Simulation summary

At the r2SCAN+DMFT at 600 K with no U on the anions level, HfTi2N3 (Immm) shows a ratio of DMFT to DFT optical spectral weight up to 0.5 eV of 91 %, a T_vis of a 10 nm metal film from DMFT of 68 %, an α_sol (flat surface, DMFT) of 27.4 %, an α_DMFT(λ = 5000 nm) of 65.3 per μm, a reflectivity at 5000 nm (DMFT) of 97 % and an energy gap of the paramagnetic phase in the DMFT optical-response calculation of 0.0 eV.